DFT results

crystal	symmetry	system	method	remark	result
orthorhombic Li₃NpO₄	Fmmm	-	LDA+U	-	highest spin magnetic moment among all atomic sites 1.768 μB
monoclinic CaEuGeAs₂	Cm	-	DFT-PBEsol	-	net magnetization 1.38 Bohr magnetons per atom
monoclinic Zr₂Ti₆Si₇Ge	Cm	neutral vacant Zr site, supercell size: 32 atoms	DFT-r2SCAN	-	mean outward NN displacement Δr around the defect -0.110 Å; greatest distance moved by any host atom 0.184 Å
rhombohedral Cd₈Zn₈SeO₁₅	R3m	-	r2SCAN+D3(BJ)-ATM	-	highest spin magnetic moment among all atomic sites 0.004 μB
ThSi2-type YSi2	I41/amd	La substituting for Y, 1 in 10	PET-OMAD-S (machine-learned potential)	-	substitution energy E_sub 0.07 eV
tetragonal LaSnBi₂	P4/mmm	neutral native Bi interstitial, 32-atom host supercell, chemical potentials taken from the elemental phases	DFT-PBEsol	-	E_form 1.84 eV
CaLaNi4Ge2	P-6m2	(11-20) surface, 10.2 Å film	DFT-HSE06	-	density of states N(E) averaged over approximately EF ± 0.2 eV 0.445 states/eV per atom
monoclinic InGaAl₃As₅	Cm	(010) surface plane, 4.1 Å thick layer	DFT-HSE06	-	mean nearest-neighbor separation 2.415 Å; film thickness (nucleus to nucleus) 2.674 Å; shortest interatomic distance 2.390 Å
hexagonal KCuS	P6₃/mmc	neutral native Cu interstitial, 24-atom host supercell, chemical potentials taken from the elemental phases	SevenNet-l3i5+D3(BJ) (machine-learned potential)	-	E_form 2.25 eV
monoclinic BaPtAuBiSb	P2₁/m	(010) surface plane, 9.6 Å thick layer	r2SCAN+D3(BJ)+SOC	-	density of states N(E) averaged over approximately EF ± 0.2 eV 0.412 states/eV per atom
monoclinic RhBr₃ (rhodium tribromide)	C2/m	nanosheet, 3 layers thick	r2SCAN+D3(BJ)	doubtful	reciprocal of the direction-averaged inverse hole effective mass 1.533 m₀
Mg2AgInSe4	Cm	(010) surface, 8.5 Å film	BLYP	-	ionization potential (IP) 5.21 eV
tetragonal CuInSnSe₄	I-4	-	DFT-PBEsol	-	E_form -0.37 eV/atom
hexagonal La₃Pt₂In₃	P-62m	neutral vacant La site, supercell size: 24 atoms	DFT-r2SCAN	-	density of states N(E) averaged over approximately EF ± 0.4 eV 0.673 states/eV per atom
tetragonal Ti₆CuZn	P4/mmm	neutral Cu-on-Zn antisite, 32-atom host supercell, chemical potentials taken from the elemental phases	DFT-HSE06	doubtful: it includes the strain energy of another functional's geometry	E_form 0.60 eV
orthorhombic CoPd₂	Immm	(110) surface plane, 10.9 Å thick layer	DFT-r2SCAN	-	net magnetization 0.92 Bohr magnetons per atom